1. PbSnS2 in P2_1/m, no. 11: GLLB-SC (remark: doubtful: the cells may differ in a second way, such as a distortion that only some of them made, so their differences needn't come from the stated change) calculated smallest valence-to-conduction band gap at the same k-point 1.379 eV
2. ThRu2Ge2 in I4/mmm, no. 139: PBEsol electronic DOS in a window of about ±0.4 eV centered on the Fermi energy 0.493 states/eV per atom
3. WSnO4 in Cmmm, no. 65, (100) facet, 6.8 Å film: PBEsol electronic DOS in a window of about ±0.2 eV centered on the Fermi energy 0.234 states/eV per atom
4. pyrite-type ruthenium diselenide, Ta_Ru, 1 in 8: r2SCAN total spin moment ms of the cell 2.967 μ_B
5. PtSSe in P2_1/m, no. 11, freestanding sheet, 2 layers: rev-vdW-DF2 electron affinity 4.75 eV
6. ruthenium diboride (RuB2) in Pmmn, no. 59, C_i^0, 24-atom cell: PBEsol electronic DOS in a window of about ±0.4 eV centered on the Fermi energy 0.261 states/eV per atom
7. Cu3VSeS3 in R3m: PBEsol (remark: doubtful: it includes the strain energy of another functional's geometry) mixing enthalpy with respect to P-43m Cu3VS4 and P-43m Cu3VSe4 -2.322 meV atom⁻¹
8. ordered Mg2Si0.5Ge0.5 in R-3m, no. 166: r2SCAN+D3(BJ) heat of formation -0.28 eV/atom
9. ordered InSe0.5S0.5 in P-3m1, no. 164, freestanding sheet, 1 layer: PBE+D3(BJ) mean nearest-neighbour (NN) spacing 2.599 Å, out-of-plane distance between the outermost atoms 5.289 Å, unit-cell parameter a 3.948 Å
10. PdNi in P-6m2, no. 187, Au_Ni, 1 in 18: PBEsol unit-cell parameter a 2.657 Å, c lattice constant 4.225 Å, average distance from the impurity site to the 12 nearest atoms 2.704 Å, relative variation of the volume per atom 1.391 %
11. tetragonal Nb4N3, (100) facet, 4.4 Å film: PET-OMAD-S (machine-learned potential) E_surf 1.52 J m⁻²
12. Co3Pd4 in C2/m, no. 12, (100) facet, 15.7 Å film: LDA electronic DOS in a window of about ±0.2 eV centered on the Fermi energy 1.165 states/eV per atom, degree of spin polarisation around EF -74.39 %, maximum local spin moment 1.911 μ_B
13. InGaS3 in R3c, no. 161: PBEsol c13 53.86 GPa, c33 128.1 GPa, c44 19.55 GPa, Poisson's ratio (Hill) 0.358, longitudinal wave speed cL in a polycrystal 5.124 km s⁻¹, isotropic aggregate VS 2.407 km s⁻¹
14. alpha-titanium(III) chloride, Sn_Ti, 12.5% Sn: r2SCAN+D3(BJ) electronic DOS in a window of about ±0.4 eV centered on the Fermi energy 0.323 states/eV per atom, degree of spin polarisation around EF 99.51 %, total spin moment ms of the cell 6 μ_B, maximum local spin moment 0.860 μ_B
15. Zr2TiSnN4Cl4 in Fmm2, no. 42, freestanding sheet, 1 layer: PBE+D3(BJ) mean nearest-neighbour (NN) spacing 2.202 Å, out-of-plane distance between the outermost atoms 5.583 Å, unit-cell parameter a 6.979 Å, lattice parameter b 8.089 Å
16. Rh2Co4Ni in Imm2, no. 44, (100) facet, 5.2 Å film: PBE WF 4.49 eV